We ran PBEsol on HSE06 geometries on Cu on Zn's site in wurtzite ZnO in P63mc (charge +1, spin 1, about C1 symmetry, nucleus: Zn with 4 O at 1.95 to 2.04 Å, 3.21 Å from the atom with the most spin) and found that its eQV_zz/h (⁶⁷Zn) is 10.7 MHz and its spin-up minus spin-down electron count in the atom's Voronoi cell is 0.012 electrons. We ran DD-PBE0 on HSE06 geometries on the V_In–W_In center in monoclinic indium gallium zinc oxide (InGaZnO4) in P2/m (Ga and Zn ordered in rows, charge +1, spin 1/2, on the In site with 6 O at a mean 2.19 Å and the In site with 6 O at a mean 2.19 Å, about C1 symmetry, nucleus: Zn with 5 O at 1.97 to 2.20 Å, 2.02 Å from the atom with the most spin) and found that its eQV_zz/h (⁶⁷Zn) is -6.49 MHz and its spin-up minus spin-down electron count in the atom's Voronoi cell is 0.007 electrons. When the Cu_i–Zn_Si center in elemental silicon-I (charge +1, spin 1, about C3v symmetry, nucleus: Zn with 4 Si at 2.27 to 2.56 Å and 1 Cu at 2.34 Å, part of the defect, 2.55 Å from the atom with the most spin) is calculated with HSE06 (remark: the ground state is unsure; probably depends on the cell's size), the eQV_zz/h (⁶⁷Zn) is -44.9 MHz, the η is 0.00, the spin-up minus spin-down electron count in the atom's Voronoi cell is 0.189 electrons, the local s-channel spin population (PAW-sphere projection) is -0.002 electrons, the p-orbital spin population in the atom's PAW sphere is 0.079 electrons and the d-projected spin magnetization within the atom's PAW sphere is 0.012 electrons.